ωB97M-V//ωB97X-D3(BJ) predicts that the gas-phase ion-pair formation e⁻ + SeEtCl → SeCl⁻ + C2H5⁺ + e⁻ (remark: not checked against measurements) has a 0 K thermochemical limit for the reaction of 8.17 eV.
r2SCAN-D4//ωB97X-D3(BJ) gives the gas-phase dissociative ionization e⁻ + MoO2 → MoO⁺ + O + 2 e⁻ (remark: not checked against measurements; a ground state's spin is unsure) a 0 K thermochemical limit for the reaction of 14.23 eV.
PBE0-D3(BJ)//ωB97X-D3(BJ) predicts that the gas-phase dissociative ionization e⁻ + Co(CO)2(NO)(N2) → Co(CO)(NO)(N2) + CO⁺ + 2 e⁻ (remark: not checked against measurements) has a 0 K thermochemical limit for the reaction of 15.35 eV.
B2GP-PLYP-D3(BJ)//ωB97X-D3(BJ) predicts that the gas-phase ion-pair formation e⁻ + dmbd → CH3C(CH2)CCH2⁺ + CH3⁻ + e⁻ (parent molecule: 2,3-dimethyl-1,3-butadiene) (remark: not checked against measurements) has a 0 K thermochemical limit for the reaction of 11.04 eV.
ωB97M-V//ωB97X-D3(BJ) predicts that dissociative electron ionisation of an isolated MnBr(CO)<sub>3</sub> molecule into MnBr(CO)<sub>2</sub>⁺, neutral CO and 2 outgoing electrons (remark: not checked against measurements; far from the other functionals) has a 0 K thermochemical limit for the reaction of 7.48 eV.
PBE0-D3(BJ)//ωB97X-D3(BJ) gives the gas-phase dissociative ionization e⁻ + Sn(CH2Ph)Cl3 → Sn(CH2Ph)Cl2⁺ + Cl + 2 e⁻ (remark: not checked against measurements) a 0 K thermochemical limit for the reaction of 11.03 eV.
r2SCAN-D4//ωB97X-D3(BJ) gives dissociative ionization of gas-phase CF<sub>2</sub>I by electron impact to give CF<sub>2</sub>⁺ + I + 2e⁻ (remark: not checked against measurements) a 0 K thermochemical limit for the reaction of 12.20 eV.
PBE0-D3(BJ)//ωB97X-D3(BJ) predicts that the gas-phase dissociative electron attachment e⁻ + Se(SMe)2 → Se(SMe) + SMe⁻ (remark: not checked against measurements) has a 0 K thermochemical limit for the reaction of 0.41 eV.
B2GP-PLYP-D3(BJ)//ωB97X-D3(BJ) gives the gas-phase dissociative electron attachment e⁻ + BMe2(AsH3) → BMe(AsH3)⁻ + CH3 (remark: not checked against measurements; spin-contaminated; the neutral has a lower form) a 0 K thermochemical limit for the reaction of 3.52 eV.
r2SCAN-D4//ωB97X-D3(BJ) gives the gas-phase dissociative electron attachment e⁻ + Zr(MeCp)2(OMe) → Zr(MeCp)2 + OCH3⁻ (remark: not checked against measurements) a 0 K thermochemical limit for the reaction of 3.24 eV.
B2GP-PLYP-D3(BJ)//ωB97X-D3(BJ) gives dissociative electron attachment to gas-phase SiCl(NH<sub>2</sub>)<sub>2</sub> producing SiCl(NH<sub>2</sub>)⁻ and NH<sub>2</sub> (remark: not checked against measurements) a 0 K thermochemical limit for the reaction of 2.37 eV.
r2SCAN-D4//ωB97X-D3(BJ) predicts that the gas-phase dissociative electron attachment e⁻ + SnCl2(NHMe2) → SnCl(NHMe2)⁻ (as loosely held pieces) + Cl (remark: not checked against measurements) has a 0 K thermochemical limit for the reaction of 3.40 eV.
PBE0-D3(BJ)//ωB97X-D3(BJ) predicts that dissociative electron ionisation of an isolated NiI(NH<sub>2</sub>) molecule into NiI⁺, neutral NH<sub>2</sub> and 2 outgoing electrons (remark: not checked against measurements; a ground state's spin is unsure) has a 0 K thermochemical limit for the reaction of 11.34 eV.
ωB97M-V//ωB97X-D3(BJ) predicts that the gas-phase dissociative ionization e⁻ + SiF(NMe2) → SiF + NMe2⁺ + 2 e⁻ (remark: not checked against measurements; a ground state's spin is unsure; the ion is taken intact, though it has a lower isomer) has a 0 K thermochemical limit for the reaction of 13.03 eV.
B2GP-PLYP-D3(BJ)//ωB97X-D3(BJ) predicts that the gas-phase dissociative ionization e⁻ + RuMeF2 → RuF2 + CH3⁺ + 2 e⁻ (remark: not checked against measurements) has a 0 K thermochemical limit for the reaction of 11.74 eV.
B2GP-PLYP-D3(BJ)//ωB97X-D3(BJ) predicts that the gas-phase dissociative ionization e⁻ + Hf(OMe)4(CO) → Hf(OMe)3(CO) + OCH3⁺ (rearranged) + 2 e⁻ (remark: not checked against measurements) has a 0 K thermochemical limit for the reaction of 11.73 eV.
CCSD(T)//ωB97X-D3(BJ) gives the gas-phase dissociative electron attachment e⁻ + Me-amd → CH3NCCH3⁻ + NMe (parent molecule: the neutral radical of the N,N'-dimethylacetamidinato ligand) (remark: not checked against measurements) a 0 K thermochemical limit for the reaction of 2.78 eV.
ωB97M-V//ωB97X-D3(BJ) predicts that the reaction SiS<sub>2</sub>(g) + e⁻ → SiS⁻(g) + S(g) (remark: not checked against measurements) has a 0 K thermochemical limit for the reaction of 2.98 eV.
PBE0-D3(BJ)//ωB97X-D3(BJ) predicts that the gas-phase dissociative electron attachment e⁻ + Mo(allyl)(CO)2 → Mo(CO)2 + allyl⁻ (remark: not checked against measurements; a ground state's spin is unsure) has a 0 K thermochemical limit for the reaction of 2.52 eV.
PBE0-D3(BJ)//ωB97X-D3(BJ) gives the gas-phase dissociative electron attachment e⁻ + Rh(EtCp)(CO) → Rh(CO)⁻ + EtCp (remark: not checked against measurements; a ground state's spin is unsure) a 0 K thermochemical limit for the reaction of 1.76 eV.
B2GP-PLYP-D3(BJ)//ωB97X-D3(BJ) gives dissociative electron ionisation of an isolated SiHFCl molecule giving neutral SiFCl, H⁺ and 2 outgoing electrons (remark: not checked against measurements) a 0 K thermochemical limit for the reaction of 15.45 eV.
ωB97M-V//ωB97X-D3(BJ) gives the gas-phase ion-pair formation e⁻ + tBuNH2 → CH3C(CH2)(CH3)NH2⁺ (rearranged) + H⁻ + e⁻ (parent molecule: tert-butylamine) (remark: not checked against measurements) a 0 K thermochemical limit for the reaction of 8.35 eV.
ωB97M-V//ωB97X-D3(BJ) gives the gas-phase ion-pair formation e⁻ + SnCl3(dmae) → SnCl3⁻ + dmae⁺ (rearranged) + e⁻ (dmae: 2-dimethylaminoethoxo) (remark: not checked against measurements) a 0 K thermochemical limit for the reaction of 4.48 eV.
ωB97M-V//ωB97X-D3(BJ) gives electron attachment to an isolated Ta(SH)<sub>5</sub> molecule with dissociation into neutral Ta(SH)<sub>4</sub> and the SH⁻ anion (remark: not checked against measurements) a 0 K thermochemical limit for the reaction of 0.16 eV.